Calculations on La10In3Sb3 (lanthanum indium antimonide) (#189) with r²SCAN yield a volume of 34.2 Å³ per atom. Calculations on intermetallic PdPt5Zn2 (#55) with r²SCAN yield a volume of 14.7 Å³ per atom. Calculations on intermetallic La3Ir2 (#148) with r²SCAN yield a volume of 26.7 Å³ per atom. With r²SCAN, we obtain for ZrCoGa2 (Cmcm) a volume of 15.2 Å³ per atom.